interstitial Ru in a-SiCN:H with 21 at.% H, averaged over the lowest-energy site in each cell
functional: r²SCAN+rVV10 on r²SCAN geometries
remark: not checked against measurements; the glass is a bond-switching model; the guest binds to a flaw of the glass in some cells; charge or spin leaves the guest in some cells; an electronic state is unsure
transition level ε(0/−) measured from the VBM: 1.64 eV